First-principles data

Calculations on an isolated I⁰–Pt⁰ atom pair (different orbitals for different spins, lowest state found) with scalar-relativistic r2SCAN yield a net number of unpaired spins (1.5 Å apart) of 1, a net number of unpaired spins (1.6 Å apart) of 1, a net number of unpaired spins (1.8 Å apart) of 1, a net number of unpaired spins (2 Å apart) of 1 and a net number of unpaired spins (2.2 Å apart) of 1.

With RPBE ΔSCF on r2SCAN+rVV10 geometries, we obtain for a surface Co atom (bonded to 7 Si, and to Cl of the adsorbate; 0.5 Å below the adsorbate-free surface's top heavy atom) beside adsorbed atomic Cl on adsorbate-free (111) surface of CoSi2 with Si/Co/Si as its top three atomic layers (surface coverage 0.91 nm⁻²) (remark: its lab check passed, but had no case like this; its calibration, in a metal, may not carry over) a core-level Co 2p3/2 binding energy (from the Fermi level, calibrated to one measured line) of 778.27 eV.

Calculations on the reaction Zr* + 4 F* + CH3OH(g) → Zr vacancy + ZrF3(OCH3)(g) + HF(g) at a top Zr atom (originally bonded to 6 F) on β-ZrF4 (-111) surface (A = 1.80 nm² per surface cell) with RPBE//r2SCAN+rVV10 (remark: r2SCAN+rVV10 missed its lab check on which materials etch) yield an overall reaction energy per atom removed of 0.94 eV.

With RPBE//rev-vdW-DF2, we obtain for the reaction SiH2I2* → SiH2I* + I* on Si-terminated tetragonal MoSi2(112) precovered with 12.1 O per nm² (1.24 nm² cell) (remark: the layer has a lower arrangement that the search missed; the barrier may be too high, as the path starts above the reactants' lowest state; the surface itself rearranges; the layer rearranges into a higher form than its reference, and a lower one may exist; may include a further rebuilding of the surface; it binds differently on the clean surface) an energy of the transition state less that on the clean surface, both relative to the gas of 3.49 eV.

Calculations on the aqueous cleavage of the Sb-O bond of Sb(OH)2-OSb(OH)2 (a cluster model of the native oxide of a III-V compound of Sb) by H3PO4 (3 further explicit waters, etchant at 1 mol/L, associative path) with r2SCAN-D4/SMD//B3LYP-D4 (remark: this method missed its lab check) yield a Gibbs energy barrier at 25 °C (largest rise from the reactants or any minimum reached first) of 10.8 kJ/mol and a log10 of the Eyring rate per bond in s⁻¹ (25 °C, 1 mol/L of etchant) of 10.9.

Calculations on the reaction [Ru(NH3)4(H2O)2]³⁺ ⇌ [Ru(NH3)4(OH)(H2O)]²⁺ + H⁺ in aqueous solution with ωB97M-V/C-PCM//B3LYP-D4 with no outer waters and a literature proton hydration energy (remark: the same calculation in ωB97M-V/SMD missed its lab check) yield a pKa at 25 °C of -5.7.

With rev-vdW-DF2, we obtain for the reaction Rh(CH2CHCHCH2)(Cp)* + O* → Rh(CH2CHCCH2)(Cp)* + OH* on Rh(111) (remark: this method puts whole depositions too far uphill) a reaction energy (each species adsorbed separately) of -0.34 eV.

Calculations on Zr(NEtMe)4 adsorbed on fluorinated β-Ga2O3(010), with 2.9 terminal F and 8.7 bridging F per nm² (coverage 0.49 per nm², intact) with RPBE-D3//r2SCAN+rVV10 (remark: not checked against measurements; the surface is metastable, as it has a lower form; a bond of the surface opens) yield an adsorption energy (negative if bound) of -2.71 eV.

With r2SCAN molecular dynamics, we obtain for a recoil event initiated on the nitrogen sublattice of silicon nitride (single run in a 182-atom β-Si3N4 supercell at 0 K, 29.7 eV primary knock-on atom not on a threefold axis, with 3 Si nearest neighbours, launched along [-0.5 1 -0.5 -0.02], 62° from head-on with one of them, on a line missing the N atom 4.8 Å ahead by 0.0 Å) a kinetic energy of the struck atom (at 293.65 fs) of 0.05 eV.

With r2SCAN, we obtain for Ru at the coincidence interface of Cu(111) with bcc Ta(110) (one solute atom per 0.78 nm², matched at 14:10 surface cells, rotated by 10.2°, Ta strained by 3.1% and -2.7%) (remark: not checked against measurements; an idealized interface, with no sites tried inside the Ta) a segregation energy from a substitutional site in bulk Cu (negative if bound) (most stable site) of -1.23 eV.

Calculations on polar Pca2₁ ZrO2 containing Ba on 3.12% of cation sites together with compensating O-site vacancies on 1.56% of O sites (-2% biaxially strained (111) film, disorder represented by a single Zr31BaO63 SQS, concerted polarization flip via Pbcm as the oxygens pass between cations from one side of their plane to the other) with r2SCAN (remark: not checked against measurements) yield a switching barrier of 120.0 meV per formula unit, an energy of the reversed state relative to the start, with the dopants left in place of -5.0 meV per formula unit and a spontaneous polarization (half the charge switched along c) of 62.4 μC/cm².

With transition-state theory on optB88-vdW//r2SCAN+rVV10, we obtain for the reaction Ru(chd)(CO)3 → C9H7O3Ru* + H* (by C-H scission, on the surface's metal atoms; Ru(chd)(CO)3 = tricarbonyl(1,3-cyclohexadiene)ruthenium) at a full inhibitor layer of acetic acid (bound by AcOH → C2H3O2* + ½ H2; 5.6 per nm²) on bare TiN(100) surface (lateral cell area 1.78 nm², under 10 Pa of gas) (remark: not checked against measurements; from a constrained structure, not a true saddle; its electronic state is in doubt; the final products' energy is unknown; with estimated vibrations) a log10 of the net rate per site in s⁻¹, ignoring competing reactions (150 °C) of -41.6, a log10 of the net rate per site in s⁻¹, ignoring competing reactions (250 °C) of -34.0 and a log10 of the net rate per site in s⁻¹, ignoring competing reactions (350 °C) of -28.8.

With PBE0-D4//rev-vdW-DF2, we obtain for gaseous Sn2(OiPr)2Cl2 in the saturated vapor over solid Sn2(OiPr)2Cl2 (molecular crystal, SG P21/c, 2 f.u./primitive cell) (remark: the same calculation in rev-vdW-DF2 missed its lab check on differences between like compounds; melting and decomposition are ignored; this method overstates metal-organics' vapor pressures, on average over tenfold; the molecule's bonding changes as it leaves the crystal) a mole fraction (at the temperature where the vapor pressure is 1 Torr) of 1.

Calculations on Ti substituting for Al at the Σ3 (112)[1-10] symmetric tilt grain boundary in CsCl-type NiAl (2.49 at/nm² of solute) with r2SCAN yield a shortest Ti-Ni distance of 2.44 Å, a shortest Ti-Al distance of 2.85 Å and an expansion normal to the boundary, relative to the clean one of 0.03 Å.

With HSE06, we obtain for the Au interstitial (Au_i) in wurtzite gallium(III) nitride (energetically preferred configuration in each charge state) (remark: not checked against measurements) a transition level above the valence band top at a hydrostatic volume change of -1.5% (+2/+1) of 0.009 eV, a transition level above the valence band top at a hydrostatic volume change of +1.5% (+2/+1) of 0.071 eV, a transition level above the valence band top at +2% biaxial strain in the (001) plane (+2/+1) of 0.161 eV and a transition level above the valence band top at +1% strain under uniaxial stress along [100] in the most favourable orientation (+2/+1) of 0.042 eV.

Calculations on a free-standing (010) slab of polar orthorhombic (Pca21) ZrO2 with 2 cation layers (polar c axis, bare surfaces) with r2SCAN+rVV10 (remark: not checked against measurements; the film left that phase as it relaxed, and what it became depends on the search) yield an excess stress per face along the cell's 5.08 Å edge (positive if tensile) of 0.83 N/m, an excess stress per face perpendicular to the cell's 5.08 Å edge (positive if tensile) of 1.51 N/m and a magnitude of the shear excess stress per face along the cell's 5.08 Å edge of 4.64 N/m.

Calculations on helium interstitial at a coherent twin boundary (CTB) lying on (111) in cubic silicon (space group Fd-3m) (charge state 0, relative to its most stable bulk site) with HSE06 on r2SCAN geometries (VASP) (remark: not checked against measurements) yield a site energy (0.0 Å from the fault's middle, beside 6 Si) of -0.329 eV.

Calculations on one H atom captured by the N monovacancy in hexagonal tantalum mononitride (space group P-62m) (H with 5 Ta and 2 N neighbors, including N vacancy formation, chemical potentials from gaseous H2 for H and the pure element for N) with r2SCAN+rVV10 on rescaled r2SCAN geometries (remark: not checked against measurements) yield a solution energy (without zero-point energy) of 4.00 eV and a solution energy (with zero-point energy from r2SCAN) of 4.05 eV.

Calculations on CH3CH(CH3)NH2* on NiSi(010) (Ni/Si termination, cell with b < a < c) with r2SCAN+rVV10//rev-vdW-DF2 (remark: the same calculation in rev-vdW-DF2 missed its lab check on binding energies) yield a harmonic free energy of adsorption at 10 Pa (200 °C) of -0.45 eV, a harmonic free energy of adsorption at 10 Pa (300 °C) of -0.19 eV and a harmonic free energy of adsorption at 10 Pa (400 °C) of 0.07 eV.

With rev-vdW-DF2, we obtain for one Br atom replacing one Si atom 4.4 Å under the Si-terminated (111) face of TiSi2 in the C54 structure (lattice parameters a < b < c) (remark: the clean surface is partly reconstructed) a height of Br above the clean surface's top atoms of -4.35 Å, a displacement of Br from the lattice site of 0.06 Å, a distance from Br to the nearest Ti of 2.56 Å, a distance from Br to the nearest Si of 2.73 Å, a Bader charge of Br of -0.72 e and a largest displacement of a host atom of 0.35 Å.

With HSEsol, we obtain for substitutional Co on the Mg site (CoMg) in rock-salt magnesia (energetically preferred configuration in each charge state) (remark: the spin is unsure; not checked against measurements) an isotropic principal value of the elastic dipole (positive if it expands the crystal) (charge +1, Fermi level at the valence band top) of -4.3 eV.

Calculations on Zn in place of one Ru atom in the top plane of the stepped Ru(10-15) surface with r2SCAN+rVV10 on rescaled rev-vdW-DF2 geometries (remark: the same calculation in rev-vdW-DF2 missed its lab check on pure metals) yield a substitution energy (Zn taken from solid Zn, Ru returned to solid Ru) of -1.22 eV and a segregation energy (from the like site 3.9 Å deep, negative if this site is favored) of -1.56 eV.

With RPBE//r2SCAN+rVV10, we obtain for the reaction HBr(g) → HBr(surface, split or whole) on initially clean amorphous InGaZnO4 after adsorption of 3.4 HBr/nm² (A = 1.16 nm² per surface cell) (remark: not checked against measurements; a rebuilt layer, which a real surface needn't reach; one patch of a glass that a learned potential made) a mean reaction energy (from zero up to this coverage) of -1.72 eV and a mean reaction energy (from 1.7 per nm² up to this coverage) of -1.60 eV.

With DD-RSH-CAM, we obtain for Mg on Ga's site in GaAl7N8 (space group Cm) (an ordered alloy) (remark: a further charge may be stable; this method missed its lab check) a highest stable charge of 0.00 e and a lowest stable charge of -1 e.